DFT results

SevenNet-0 (machine-learned potential) run on chalcopyrite magnesium germanium diarsenide finished: atomic volume = 25.5 Å^3/atom
r²SCAN+D3(BJ) run on Pt3 S1 Se4 Te1 (Cm), neutral Te_Se (site 4 of 4), supercell of 27 atoms finished: mean radial shift ⟨Δr⟩ of the defect's first neighbours (negative if inward) = 0.008 Å, max. displacement of host atoms = 0.043 Å
r2SCAN run on Hf1 N3 V1 Zr1 (P3m1), (11-20) surface plane, film 4.7 angstroms in thickness (remark: doubtful) finished: calculated band-gap energy = 0.00 eV
LDA run on Ca2CuO2Cl2 (CCOC) (I4/mmm), (100) surface plane, film 7.6 angstroms in thickness finished: electronic density of states near the Fermi level (within about 0.2 eV) = 0.321 states/eV per atom
PW91 run on Ni3 Sn4 (C2/m), (001) surface plane, film 10.2 angstroms in thickness finished: electronic density of states near the Fermi level (within about 0.2 eV) = 0.609 states/eV per atom
PBEsol run on O4 Sn1 Ti1 (I-4m2), (100) surface plane, film 5.8 angstroms in thickness finished: calculated minimum direct energy gap = 2.320 eV
LDA run on Hf1 S3 Sn1 Te1 (Pm) finished: electronic density of states near the Fermi level (within about 0.4 eV) = 0.235 states/eV per atom, excess enthalpy over a mechanical mixture of P2/m HfSnS4 and P2/m HfSnTe4 = -9.602 meV per atom
LAK run on orthorhombic ruthenium diboride, neutral B_i, ruthenium-rich, 24 atoms/cell (remark: doubtful: it includes the strain energy of another functional's geometry) finished: defect formation enthalpy ΔH_f = 3.73 eV
MACE-MPA-0 (machine-learned potential) run on half-Heusler HfNiSn (F-43m) finished: ΔE_f = -0.63 eV per atom
PBE run on Hf4 N5 Zr1 (Immm), (010) surface plane, film 6.8 angstroms in thickness finished: average nearest-neighbour interatomic distance = 2.206 Å, film thickness (nucleus to nucleus) = 4.811 Å, shortest interatomic distance = 2.138 Å
PBE run on Si4 Sn1 (C2/m) finished: unit-cell parameter a = 6.976 Å, unit-cell parameter b = 4.029 Å, cell length c = 16.68 Å
PBE+D3(BJ) run on Bi2O2Te (bismuth oxytelluride) (I4/mmm), (101) surface plane, film 3.8 angstroms in thickness finished: ionization energy = 4.80 eV